First-principles data

r²SCAN run on monoclinic In2Ga2S5Se (space group C2, monoclinic) finished: mh* (harmonic average over directions) = 0.717 m_0, polycrystalline shear modulus in the Voigt-Reuss-Hill approximation = 25.82 GPa, Hill-averaged Young's modulus = 70.33 GPa, Poisson's ratio νH in the Hill approximation = 0.362, speed of sound (longitudinal, polycrystalline) = 4.955 km/s
r2SCAN+D3(BJ) run on trigonal InAl5P2As4 (space group P3m1, trigonal), (0001)-plane biaxial strain: -1% finished: mh* (harmonic average over directions) = 0.310 m_0, median photon energy of the optical transitions = 4.904 eV
SCAN+rVV10 run on monoclinic Sr6TeS4Se (space group C2/m, monoclinic), under 1.5 GPa pressure finished: mh* (harmonic average over directions) = 0.524 m_0
r2SCAN+D3(BJ) run on triclinic Y4Bi2Se9 (space group P-1, triclinic) finished: mh* (harmonic average over directions) = 1.041 m_0